Q: What does DSH give for C7H3ClN2O2 (space group P-1) (at 6 GPa)?
A: The calculated minimum vertical band gap is 4.431 eV.

Q: What does rVV10 give for La2SiBr2 (space group R-3m) (remark: without LO-TO splitting)?
A: The highest phonon wavenumber at q = 0 (without LO–TO splitting) is 273 1/cm.

Task: estimate the r2SCAN+D3(BJ)-ATM result for Lu2Ge2O7 (lutetium digermanate) (space group P4_32_12) (remark: doubtful).
Answer: m_h* (harmonic average over directions) 2.492 m_0

Task: estimate the r2SCAN result for Ta6CrOsRu4 (space group Immm) (under 1.5 GPa pressure).
Answer: atomic volume 15.5 Å^3/atom